1. MoSi2-type Zr2Pd (space group I4/mmm), (001) surface: the study of adsorption in BEEF-vdW (on RPBE's structures) spread of the adsorption energy of H over BEEF-vdW's ensemble 0.09 eV
2. Cd3Mg12PbTe16(211) slab (space group I-43m): r²SCAN (remark: may be polar) surface energy 0.47 J/m²
3. Ga2GeSe (space group I-42d), start: r²SCAN: G0W0 from r2SCAN least direct gap by G0W0 from r2SCAN 1.24 eV, excess of the least direct gap over the band gap by G0W0 from r2SCAN 0.00 eV
4. half-Heusler ZnNiSb: r²SCAN net moment 0.00 μB per atom
5. rock-salt CaO (space group Fm-3m): r²SCAN bulk modulus 117 GPa [experimental value: bulk modulus 112 GPa (piston displacement)]
6. In3Tb10Sb3 (space group P-62m), spin-paired calculation: r2SCAN+rVV10 energy of formation -0.85 eV per atom
7. Nb2VC2 (space group C2/m), (101) surface: r²SCAN work function 3.60 eV
8. GaFe (space group P4/mmm): r²SCAN density 8.10 g/cm³, energy above competing phases 17 meV/atom, cohesive energy 3.85 eV/atom, states at Fermi level 0.21 per eV per atom
9. spinel cadmium aluminum selenide: r²SCAN shear modulus 28.8 GPa, Young's modulus 76.1 GPa
10. AlCuTa (space group Amm2): r²SCAN adsorption energy of F by r2SCAN -2.19 eV
11. Nb2TiCdO8 (space group P2): r²SCAN bulk modulus 160 GPa
12. InScS3 (space group I41/amd): r2SCAN+rVV10 net moment 0.00 μB per atom
13. L12 Al3Li: r²SCAN shear modulus 50 GPa, Young's modulus 121 GPa
14. Rh3Te8 (space group R-3): r2SCAN+rVV10 net moment 0.00 μB per atom
15. AlRh3Mg2(131) slab (space group Cmmm): r²SCAN surface energy 1.89 J/m²
16. Sn2InFe3 (space group P6/mmm): r²SCAN surface energy of the lowest termination of the easiest face 0.44 J/m², work function of the lowest termination of the easiest face 4.56 eV